DFT results

Crystal, Space group, System, Method, Remark, Result
SiGe (F-43m) with Tl on 3.12% of the Ge sites (7.3×10²⁰ cm⁻³), -, "ordered alloy, periodic array of neutral dopants, at the undoped r2SCAN lattice, no spin-orbit coupling", HSE06 on r2SCAN geometries, not checked against measurements, VBM position above E_F 0.272 eV; energy difference between the conduction band edge and the Fermi level (E_c − E_F) 1.204 eV
RhCl(CO)(ads) → RhCl(ads) + CO(ads) on Rh(111), -, -, harmonic transition-state theory on r2SCAN+rVV10//rev-vdW-DF2, the same calculation in rev-vdW-DF2 missed its lab check on barriers; an earlier saddle may be higher; the slab's lower magnetic state isn't used, base-10 logarithm of the forward reaction rate constant in s⁻¹ at 200 °C 7.3; base-10 logarithm of the forward reaction rate constant in s⁻¹ at 300 °C 8.3; base-10 logarithm of the forward reaction rate constant in s⁻¹ at 400 °C 8.9; log10 of the backward rate constant in site⁻¹ s⁻¹ at 300 °C and unit coverages 12.4
"bare, unpassivated (110) RuAl", -, "N atom (bonded to 2 H and C, and to Ru of the surface) of intact adsorbed tBuNH2, at a coverage of 1.00/nm²", r2SCAN+rVV10, -, internuclear distance of the nitrogen-hydrogen bond 1.02 Å; internuclear distance of the nitrogen-carbon bond 1.50 Å; interatomic distance of the N-Ru bond (adsorbate to substrate) 2.26 Å; Δz above the uppermost heavy atom of the adsorbate-free surface 2.4 Å
niobium metal (Nb), Im-3m, "interstitial H at the 1/2⟨111⟩ screw dislocation, b = 1/2⟨111⟩, line direction ⟨111⟩, defect spacing of 8.5 Å along the line", RPBE on PBEsol geometries, the same calculation in r2SCAN missed its lab check in other metals, binding energy to the dislocation (positive = attractive) 0.02 eV
"substrate-free HfO2 film 6 cation layers thick, cut parallel to the (001) plane of the monoclinic P21/c crystal", -, bare slab subjected to a biaxial strain of +3%, one-shot HSE06 on r2SCAN+rVV10 orbitals and geometries, not checked against measurements; the k-mesh can miss a band edge, bulk-referenced electron affinity (average of the two surfaces) 2.60 eV
clean copper (100) surface, -, "ordered monolayer of the phosphonic acid C12H27O3P (R-PO(OH)2 → RPO3H* + ½ H2, R = dodecyl), Γ = 4.51 molecules nm⁻², 2/cell", BEEF-vdW on rev-vdW-DF2 geometries, not checked against measurements, reaction energy per molecule relative to the uncoated surface and gas-phase molecules (negative = favorable) -2.03 eV; work function of the unfunctionalized surface 4.73 eV
2H-aluminium nitride, -, "point defect Mo(Al), within the relaxation time approximation at 300 K, 1 × 10^20 defects per cm^3, each with charge +1 and 2 unpaired electrons, no scattering by free carriers", PBEsol (partly with r2SCAN force constants) + T-matrix and Boltzmann transport, the same calculation in r2SCAN missed its lab check on dopants that give free carriers; the defect's scattering is probably a little low; leaves out scattering by the defect's spin or reorientation, frequency at which the cumulative κ_L reaches 50% of its total 5.8 THz; phonon mean free path at 50% cumulative thermal conductivity 73 nm
"bare, unpassivated (100) TiN", -, "C atom (bonded to O and Ru, and to Ti of the surface; one of 2 alike) of intact adsorbed tricarbonyl(2,3-dimethylbutadiene)ruthenium, at a coverage of 0.86/nm²", r2SCAN ΔSCF on r2SCAN+rVV10 geometries, not checked against measurements, "C 1s core-level shift (work function of the adsorbate-free surface added) with respect to C bound to O and Ru in gaseous Ru(dmbd)(CO)3 -4.79 eV; initial-state part of the C 1s shift (relative to C bonded to O and Ru in gaseous Ru(dmbd)(CO)3, after adding the adsorbate-free surface's work function) -1.34 eV; final-state (screening) part of the C 1s shift (relative to C bonded to O and Ru in gaseous Ru(dmbd)(CO)3, after adding the adsorbate-free surface's work function) -3.45 eV"
V_O in Ru(0001)/a-HfO2/Ru(0001), -, "in the a-HfO2 dielectric, 3.3 Å from the terminating plane of the electrode at interface 1, first shell of 3 Hf, density per area 10.5×10¹³ cm⁻²", GGA-PBEsol, one site in one model; only its sign was checked against measurements, "ΔΦ_B,n (> 0 when the effective work function increases) -0.36 eV"
hexagonal gallium(III) nitride, -, "point defect Na(Ga), charge -2, atom: N with 3 Ga at 1.86 to 1.87 Å and 1 Na at 2.20 Å, 2.2 Å from the defect", PBEsol ΔSCF on r2SCAN geometries, such values missed their lab check, "E_B(N 1s) − E_B(N 1s, perfect crystal) -1.87 eV"
gas-phase ion-pair formation e⁻ + Si(NH2)(OMe) → Si(OMe)⁺ + NH2⁻ + e⁻, -, -, r2SCAN-D4//ωB97X-D3(BJ), not checked against measurements, thermodynamic energy threshold E_thr at 0 K 10.10 eV
clean silicon (001) surface with a 2×1 reconstruction, -, "reaction SiH4(g) → SiH3* + H* (dissociative adsorption) at the two atoms of one dimer (bare Ge and bare Ge), 2.36 nm² slab cell", transition-state theory on RPBE//r2SCAN+rVV10, r2SCAN+rVV10 missed its lab check on barriers, "log10 r (r in s⁻¹ per free site), from the gas phase at 1 Torr and 400 °C -2.2; log10 r (r in s⁻¹ per free site), from the gas phase at 1 Torr and 600 °C -0.9; log10 r (r in s⁻¹ per free site), from the gas phase at 1 Torr and 800 °C 0.0; log10 r (r in s⁻¹ per free site), from the gas phase at 1 Torr and 1000 °C 0.6"
polar orthorhombic (Pca21) Hf0.5Zr0.5O2 with Mg on 3.12% of the cation sites and compensating vacancies on 1.56% of the O sites, -, "coherently strained (001) film, -3% biaxial, disorder represented by one Zr16Hf15MgO63 quasirandom cell, single ferroelectric domain, 1-axis long, 3-axis parallel to the fluorite-referenced polarization", r2SCAN+rVV10, not checked against measurements; functionals disagree widely, "d33,f along the film normal -0.54 pm/V"
C2H4 adsorbed on Co/Si-terminated CoSi(100), -, -, r2SCAN+rVV10//rev-vdW-DF2, the same calculation in rev-vdW-DF2 missed its lab check on binding energies; the slab's lower magnetic state isn't used, "ΔG of adsorption at 200 °C and a pressure of 10 Pa, harmonic adsorbate model -0.26 eV; ΔG of adsorption at 300 °C and a pressure of 10 Pa, harmonic adsorbate model -0.03 eV; ΔG of adsorption at 400 °C and a pressure of 10 Pa, harmonic adsorbate model 0.21 eV"
a-Ta2O5, -, "reaction Ta-O + NH3 → Ta-NH2 + H-O of one molecule with one Ta-O bond, a single 1.92 Å bond, picked for its low product energy, between the attacked Ta (bound to 5 O) and the leaving O (bound to 2 Ta, bond angle 153°)", PBE0-D3(BJ) on r2SCAN+rVV10 geometries, a learned potential made the glass; the attacked bond doesn't fully break, calculated zone-center band gap of the transition-state supercell 4.32 eV; calculated supercell band gap at Γ in the product state 5.47 eV
amorphous InGaZnO4, -, "O atom (bonded to 2 In, 1 Ga and 1 Zn; 3.46 Å from the defect) at an O vacancy holding one H (charge +1; as H on metal; the missing O was bonded to 2 In, 1 Ga and 1 Zn; nearest metals Ga at 2.0 Å, In at 2.3 Å, Zn at 2.3 Å, In at 2.4 Å and Zn at 3.3 Å)", LAK on r2SCAN geometries, such values missed their lab check; a learned potential made the glass, ¹⁷O quadrupole coupling C_Q (eQV_zz/h) 1.67 MHz
"RuCp2 adsorbed on fluorinated rutile TiO2(110), with 5.2 terminal F and 5.2 bridging F per nm²", -, 0.87 intact molecules per nm², HSE06-D3//r2SCAN+rVV10, "not checked against measurements; its spin isn't that in which it was relaxed; the program warned about an electronic state; the gap nearly closes, so it's sensitive to the cell and method; depends on the slab's thickness; the surface is metastable, as it has a lower form", E_ads (negative for stable adsorption) -0.81 eV
non-crystalline Al2O3 carrying 7.2 OH per nm² of surface, -, "surface O atom (bonded to H and 2 Al; donating an H bond to O; 2.5 Å below the adsorbate-free surface's top heavy atom) beside intact adsorbed TiI4, at a coverage of 0.90/nm²", HSE06 ΔSCF on r2SCAN+rVV10 geometries, "its lab check passed, but had no case like this; one small patch, and a learned potential made the glass; the surface is metastable, as it has a lower form; partly dissociated, with a bond stretched by over 18%; a bond of the surface opens", "O 1s BE (vs. E_vac of the adsorbate-free surface, one-point calibration to experiment) 537.80 eV; O 1s relative binding energy (substrate line set to zero) 1.81 eV"
CHC adsorbed on the Al/Sc-terminated Al3Sc(111) surface, -, -, rev-vdW-DF2, -, "net QTAIM charge on the adsorbate -2.93 e; work-function difference between the surface with and without the adsorbate, one adsorbate per 1.16 nm² -0.18 eV; ω_max of the adsorbate (harmonic) 2900 cm⁻¹"
RuO4 adsorbate on hexagonal La2O3(0001) bearing 10.0 OH per nm² from hydroxylation, -, 0.83 intact molecules per nm², RPBE-D3//r2SCAN+rVV10, "not checked against measurements; its spin isn't that in which it was relaxed; one of several forms of this termination; the surface is metastable, as it has a lower form", E_ads (negative for stable adsorption) -0.75 eV
"Ta(NMe2)5 adsorbed on dried amorphous SiO2, with strained, exposed Si and 1.4 free OH per nm²", -, "coverage 0.69 per nm², intact", RPBE-D3//r2SCAN+rVV10, "the same calculation in r2SCAN+rVV10 missed its lab check; one small patch, and a learned potential made the glass; the surface is metastable, as it has a lower form; at best metastable, as a reacted form is lower in r2SCAN+rVV10", E_ads (negative for stable adsorption) -1.30 eV
initially clean W(110) with 4.7 Cl atoms added per nm², -, "recoil ejection of Cl from the surface, PKA: outermost Cl with 3 Cl–W bonds to the surface, direction: outward normal, cell: 0.85 nm², temperature: 0 K", r2SCAN molecular dynamics, this method missed its lab check on differences between elements' cohesive energies, critical recoil energy 4.33 eV; ratio of threshold recoil energy to frozen-atom removal energy 1.02
titanium disilicide (TiSi2), Fddd, point defect Ag(Ti), PBEsol on r2SCAN geometries, not checked against measurements, heat of solution of silver (references: bulk Ag and bulk Ti) 3.42 eV
the gas-phase dissociation WCp(CO)2(NO) → W(CO)2(NO) + Cp, -, -, ωB97M-V//ωB97X-D3(BJ), not checked against measurements, energy required to break the bond at T = 0 K 5.85 eV
Li + Sb system (two neutral atoms in free space), -, "lowest-energy state found, with respect to the isolated atoms", scalar-relativistic ωB97M-V, not checked against measurements, interatomic potential at 0.8 Å 83.29 eV; interatomic potential at 0.9 Å 52.85 eV; interatomic potential at 1 Å 34.43 eV; interatomic potential at 1.1 Å 23.05 eV; interatomic potential at 1.2 Å 15.81 eV; interatomic potential at 1.3 Å 11.04 eV
adsorbed SiCl(CH3)3 on Ni(111), -, -, rev-vdW-DF2, this method missed its lab check on binding energies, "ΔG of adsorption at 200 °C and a pressure of 10 Pa, harmonic adsorbate model 0.61 eV; ΔG of adsorption at 300 °C and a pressure of 10 Pa, harmonic adsorbate model 0.84 eV; ΔG of adsorption at 400 °C and a pressure of 10 Pa, harmonic adsorbate model 1.07 eV"
otherwise H-covered Ge(001)-2×1, -, "reaction Si2H5* → SiH* + SiH4(g) (elimination from an adsorbed fragment; the group's SiH3 leaves with one of its own H atoms) at the two atoms of one dimer (Ge-Si2H5 and Ge-H), 2.56 nm² cell", RPBE//r2SCAN+rVV10, not checked against measurements, reaction energy to the separated products 1.70 eV; surface reaction energy excluding product desorption 1.91 eV; desorption energy of the gaseous product -0.21 eV
bare Ru(0001), -, "TaCl5 adsorbed on a full inhibitor layer of aniline (bound by aniline → C6H6N* + ½ H2; 1.9 per nm²), less one molecule per cell,, 1.57 nm² cell, gas at 10 Pa", transition-state theory on optB88-vdW//r2SCAN+rVV10, not checked against measurements; with estimated vibrations, "log10(θ) at adsorption-desorption equilibrium for the intact molecule, 400 °C, reactions ignored 0.0"
gaseous CuH2, -, name: copper dihydride, PBE0-D3(BJ)//ωB97X-D3(BJ), not checked against measurements; the double hybrid and the other functionals disagree, adiabatic ionisation energy to the rearranged cation 6.82 eV; vertical electron affinity 1.50 eV; EA_ad 2.37 eV
oxygen atom at a regular site near the amorphous Al2O3/amorphous InGaZn4O7 interface, -, "5.1 Å into the amorphous Al2O3 from interface 2, total charge +1, reaction: O-H → H on another O, sought towards the channel's middle", HISS + transition-state theory with a kT/h prefactor, one path at one site in one model; the products have a lower arrangement; not checked against measurements, decadic logarithm of the ZPVE-corrected rate constant of the reverse reaction in s⁻¹ at 125 °C 5.5; decadic logarithm of the ZPVE-corrected rate constant of the reverse reaction in s⁻¹ at 400 °C 8.8
CH3N(CH3)CH2CHN(CH3)CH3 adsorbed on the Al/Ni-terminated NiAl(110) surface, -, -, rev-vdW-DF2, -, "shortest N-Al distance (adsorbate N, surface Al) 2.14 Å; shortest C-Ni distance (adsorbate C, surface Ni) 2.01 Å; largest C-N bond length inside the adsorbate 1.53 Å; d(C–C) in the adsorbate 1.53 Å"
monoclinic (P21/c) ZrO2 with Bi on 6.25% of the cation sites and compensating vacancies on 1.56% of the O sites, -, "stress-free, one quasi-random Zr30Bi2O63 cell", HSE06 on r2SCAN+rVV10 geometries, not checked against measurements, "ΔE_HOMO relative to the polar Pca2_1 phase, aligned at the anions 0.06 eV; CBO with respect to the polar Pca21 phase, aligned at the anions -0.02 eV"